First-principles data

- glassy InGaZnO4, O atom (bonded to 1 In, 2 Ga and 1 Zn; 3.01 Å from the defect) at an O vacancy holding two H (charge 0; as two H on metals; the missing O was bonded to 1 In and 2 Ga; nearest metals Ga at 2.0 Å, Ga at 2.0 Å, In at 2.4 Å, Zn at 2.9 Å and Zn at 3.0 Å): HSE06 on r2SCAN geometries (remark: such values missed their lab check; a learned potential made the glass) ¹⁷O NMR quadrupolar coupling parameter C_Q 3.92 MHz